DFT results

Compound  Functional  Remark  Transition-state energy for penetration relative to the free atom [eV]  Formation energy of the pass-through transition state, referenced to bulk Ti [eV]
isolated Ti atom on a suspended pristine GaSe monolayer  r2SCAN+rVV10  this method missed its lab check; the highest hop lies on one face, not in the crossing  -1.13  3.75